Simulation summary

[r2SCAN+rVV10] cubic CaS(100) grown on trigonal La2O2S(01-11): work of interfacial separation = 0.995 J m-2, closest atomic contact across the interface = 2.33 Å, interfacial dipole = 0.118 eV